| Crystal | Symmetry | System | Method | Remark | Result |
|---|---|---|---|---|---|
| monoclinic ordered CuInTe₀.₅S₁.₅ | C2 | - | optB88-vdW | doubtful: it includes the strain energy of another functional's geometry | formation energy from the elements -0.48 eV atom⁻¹ |
| tetragonal K₃Ca₂F₇ | I4/mmm | - | rVV10 | - | conduction-band effective mass 0.57 m_0 |
| rhombohedral GeSc₂Se₄ | R3m | - | r2SCAN+rVV10 | - | calculated band-gap energy 0.18 eV |
| Li2Ga2Se3S | C2 | - | DFT (r2SCAN) | - | V/N 22.5 Å^3/atom |
| tetragonal Zn₃MoN₄ | I4̄2m | - | DFT (PBEsol) | - | formation energy from the elements -0.26 eV atom⁻¹ |
| trigonal BaLuO₆Br | P312 | lattice fixed to that of BaLuO₆I | B3LYP | - | calculated direct gap Eg,dir 2.987 eV |
| trigonal TiZr₂S₃Se₃ | P3m1 | - | evGW@r2SCAN | - | calculated band-gap energy 1.13 eV |
| rhombohedral ordered Mg₁.₅Zn₀.₅GeO₄ | R3̄m | - | DFT (PBEsol) | - | direction-averaged n(0) 1.935; Δn (ne − no) -0.042 |